DFT results

| crystal | space group | system | functional | remark | result |
|---|---|---|---|---|---|
| SnHgCuAgTe4 | I-4, #82 | +3% strain along the [100] axis, no transverse cell relaxation | BEEF-vdW | - | ΔE vs. the undeformed cell 4.157 meV/atom; uniaxial stress σ (positive in tension) 1.313 GPa |
| tricalcium tungstate (Ca3WO6) | P21/c, #14 | -1.2% uniaxial deformation along [100] | CHGNet 0.3.0 (machine-learned potential) | - | ΔE vs. the undeformed cell 0.637 meV/atom; uniaxial stress σ (positive in tension) -1.269 GPa |
| CoMnCaBaO5 | I4/mmm, #139 | -1% uniaxial deformation along [001] | MACE-MPA-0 (machine-learned potential) | - | ΔE vs. the undeformed cell 0.494 meV/atom; uniaxial stress σ (positive in tension) -1.217 GPa |
| Nb2CSe2 | R-3m, #166 | +1% biaxial strain parallel to (0001) | rev-vdW-DF2 | - | ΔE vs. the undeformed cell 2.833 meV/atom; average in-plane normal stress (+ tensile, − compressive) 2.705 GPa |
| ordered ZnS0.6Se0.4 | R3m, #160 | -2.25% strain along the [0001] axis, no transverse cell relaxation | MACE-MPA-0+D3(BJ) (machine-learned potential) | - | ΔE vs. the undeformed cell 4.501 meV/atom; uniaxial stress σ (positive in tension) -3.123 GPa |
| Mn7Ir | Fm-3m, #225 | -0.5% uniaxial deformation along [001] | r²SCAN | doubtful | ΔE vs. the undeformed cell 0.043 meV/atom; uniaxial stress σ (positive in tension) -0.076 GPa |
| ordered KTa0.75Nb0.25O3 | Im-3m, #229 | +2% biaxial strain parallel to (111) | r2SCAN-L | - | ΔE vs. the undeformed cell 10.60 meV/atom; average in-plane normal stress (+ tensile, − compressive) 6.910 GPa |
| tetragonal rutile stannic oxide | - | under +1.5% shear between [110] and [001] | rigid-ion Morse (force field) | - | ΔE vs. the undeformed cell 1.054 meV/atom; shearing stress 1.882 GPa |
| Sn2Pb3SSe4 | R3m, #160 | -1.5% biaxial strain parallel to (0001) | r²SCAN | - | ΔE vs. the undeformed cell 3.223 meV/atom; average in-plane normal stress (+ tensile, − compressive) -1.208 GPa |
| rock-salt YN | Fm-3m | -1% biaxial strain in the (111) plane | BEEF-vdW | - | ΔE vs. the undeformed cell 3.508 meV/atom; average in-plane normal stress (+ tensile, − compressive) -3.746 GPa |
| MnAl12 | Im-3 | +1.5% uniaxial strain along [111], other dimensions held | MACE-MPA-0 (machine-learned potential) | - | ΔE vs. the undeformed cell 1.516 meV/atom; uniaxial stress σ (positive in tension) 2.030 GPa |
| ordered Y3Sc0.5In0.5N4 | C2/m, #12 | +1% biaxial strain parallel to (001) | GGA-PBEsol | - | ΔE vs. the undeformed cell 3.029 meV/atom; average in-plane normal stress (+ tensile, − compressive) 3.627 GPa |
| Sn5SiGe6 | P3m1, #156 | -1% biaxial strain parallel to (0001) | PET-OMAD-S (machine-learned potential) | - | ΔE vs. the undeformed cell 1.888 meV/atom; average in-plane normal stress (+ tensile, − compressive) -1.127 GPa |
| PbMgSSe | R3m, #160 | -1.2% uniaxial deformation along [0001] | PET-OMat-S (machine-learned potential) | - | ΔE vs. the undeformed cell 0.777 meV/atom; uniaxial stress σ (positive in tension) -0.857 GPa |
| BiAg8Ca2Sb | P-4m2, #115 | under +6.75% shear between [100] and [001] | MACE-MPA-0 (machine-learned potential) | - | ΔE vs. the undeformed cell 6.906 meV/atom; shearing stress 1.491 GPa |
| AgTi2 | I4/mmm, #139 | -2.25% strain along the [001] axis, no transverse cell relaxation | MACE-MPA-0 (machine-learned potential) | - | ΔE vs. the undeformed cell 4.564 meV/atom; uniaxial stress σ (positive in tension) -3.864 GPa |
| TaHfBa2O6 | P4/mmm, #123 | +2% biaxial strain parallel to (110) | r²SCAN | doubtful | ΔE vs. the undeformed cell 12.17 meV/atom |
| ordered Sc0.5Ga0.25Al0.25N | I-4, #82 | +3% uniaxial deformation along [110] | MACE-MPA-0 (machine-learned potential) | - | ΔE vs. the undeformed cell 3.783 meV/atom; uniaxial stress σ (positive in tension) 2.913 GPa |
| AlAu5 | P4/mmm, #123 | -0.8% biaxial strain parallel to (001) | MS0 | doubtful | ΔE vs. the undeformed cell 1.134 meV/atom |
| Al2Na2As3 | P21/c, #14 | +2.4% biaxial strain parallel to (010) | GGA-PBEsol | - | ΔE vs. the undeformed cell 5.714 meV/atom; average in-plane normal stress (+ tensile, − compressive) 1.628 GPa |
| Co21Mn2B6 | Fm-3m, #225 | -0.75% biaxial strain parallel to (001) | r²SCAN | doubtful | ΔE vs. the undeformed cell -1.605 meV/atom; average in-plane normal stress (+ tensile, − compressive) -2.163 GPa |
| Zr4HfCN4 | R3m, #160 | +1.5% strain along the [1-100] axis, no transverse cell relaxation | MACE-MPA-0 (machine-learned potential) | - | ΔE vs. the undeformed cell 3.770 meV/atom; uniaxial stress σ (positive in tension) 6.458 GPa |
| C22H14N2O2S | C2/c, #15 | +1.6% biaxial strain parallel to (100) | rVV10 | - | ΔE vs. the undeformed cell 0.347 meV/atom; average in-plane normal stress (+ tensile, − compressive) 0.276 GPa |
| Zn4Mg2Se5Te | Cm, #8 | +1% biaxial strain parallel to (100) | PET-OMAD-S (machine-learned potential) | - | ΔE vs. the undeformed cell 1.546 meV/atom; average in-plane normal stress (+ tensile, − compressive) 0.985 GPa |
| NiY6Ge2 | P-62m, #189 | -2% biaxial strain parallel to (10-10) | PET-OMAD-S (machine-learned potential) | - | ΔE vs. the undeformed cell 5.634 meV/atom; average in-plane normal stress (+ tensile, − compressive) -1.906 GPa |
| ordered In0.8Al0.2P0.8Sb0.2 | Imm2, #44 | +3% biaxial strain parallel to (001) | GFN1-xTB (tight binding) | - | ΔE vs. the undeformed cell 9.136 meV/atom; average in-plane normal stress (+ tensile, − compressive) 1.810 GPa |
| Zn7Pt | Fm-3m, #225 | +1.5% biaxial strain parallel to (110) | SevenNet-0 (machine-learned potential) | - | ΔE vs. the undeformed cell 0.267 meV/atom; average in-plane normal stress (+ tensile, − compressive) 0.301 GPa |
| Fe2CoNi | P4/mmm | -4.5% biaxial strain in the (110) plane, other dimensions held | MACE-MPA-0 (machine-learned potential) | - | ΔE vs. the undeformed cell 72.04 meV/atom; average in-plane normal stress (+ tensile, − compressive) -24.51 GPa |
| chalcopyrite cadmium tin arsenide | - | +1.5% biaxial strain parallel to (110) | WC | - | ΔE vs. the undeformed cell 3.879 meV/atom; average in-plane normal stress (+ tensile, − compressive) 1.467 GPa |
| CsCaSbCl6 | P312 | +1% biaxial strain in the (0001) plane, other dimensions held | MACE-MPA-0 (machine-learned potential) | - | ΔE vs. the undeformed cell 0.717 meV/atom; average in-plane normal stress (+ tensile, − compressive) 0.286 GPa |
| C10H14MgN4O8 | P-1, #2 | +0.75% biaxial strain parallel to (001) | SevenNet-l3i5+D3(BJ) (machine-learned potential) | - | ΔE vs. the undeformed cell 0.085 meV/atom; average in-plane normal stress (+ tensile, − compressive) 0.202 GPa |
| MnHg3Se4 | P-43m | +1% biaxial strain in the (111) plane | N12 | - | ΔE vs. the undeformed cell 1.217 meV/atom; average in-plane normal stress (+ tensile, − compressive) 0.802 GPa |